DFT results

Task: estimate the PBEsol result for zinc-blende SiGe in F-43m (-1% biaxial strain in the (001) plane).
Answer: volume 21 Å³ per atom